DFT results

AgCuAl$_{2}$ (R3m, no. 160) / PET-OMAD-S (machine-learned potential) / bulk modulus 101 GPa